DFT results

Compound & Space group & Case & Method & Energy relative to the unstrained cell [meV/atom] & Mean in-plane stress, positive in tension [GPa] \\
\hline
gallium aluminum phosphide (Ga$_2$AlP$_3$) & P3m1, No. 156 & (11$\bar{2}$0) in-plane biaxial strain of +1%, no out-of-plane cell relaxation & MACE-MPA-0 (machine-learned potential) & 2.579 & 1.946 \\